- single Mo adatom on Pb-substituted Al(111) (Pb in 1/4 of the top layer): r²SCAN+rVV10 (remark: functionals disagree on its spin; the added element's arrangement is assumed) distance to the nearest Al atom (at the easiest hop's saddle) 2.33 Å, height above the clean surface's outermost atom (at the easiest hop's saddle) 0.25 Å, magnitude of its Hirshfeld spin moment (at the easiest hop's saddle) 1.39 μB